Computed values

V_Ga near the interface of Si3N4 on the polar faces of Al0.25Ga0.75N (IF 1, metal-face (0001) Al0.25Ga0.75N against Si3N4, depth 0.7 Å in Al0.25Ga0.75N, NN: 4 N) was studied in HSE06 (remark: one site in one model; a metastable level; this method missed its lab check), where its 0/-1 trap level above the Al0.25Ga0.75N valence band edge equals 1.68 eV, its E_CBM(Al0.25Ga0.75N) − ε(0/-1) equals 2.05 eV, its E(0/-1) − EV, with EV of amorphous Si3N4 equals 0.93 eV and its EC − Et (0/-1, a-Si3N4) equals 3.51 eV.

Within HISS, a Ga vacancy near the interface of SiO2 on the polar faces of Al0.25Ga0.75N (1.2 Å into the Al0.25Ga0.75N from interface 2, the N face, (000-1), of Al0.25Ga0.75N against SiO2, at a site bonded to 4 N) (remark: one site in one model; a metastable level in HSE06; the defect moves or rebonds away from this site; includes a wider rearrangement of the stack; not converged with the cell's size; the same calculation in HSE06 missed its lab check) is found to have a +2/-1 trap level above the Al0.25Ga0.75N valence band edge of 2.31 eV and a 0/-1 trap level above the Al0.25Ga0.75N valence band edge of 2.25 eV.